Calculated properties

InGaZnO₄ with an amorphous structure, O atom (bonded to 1 In, 1 Ga and 2 Zn at 1.86 to 2.18 Å), quenched, defect-free, sample ID 3
functional: r²SCAN with semicore states
remark: such values missed their lab check; a learned potential made the glass
NQCC C_Q for ¹⁷O: -2.05 MHz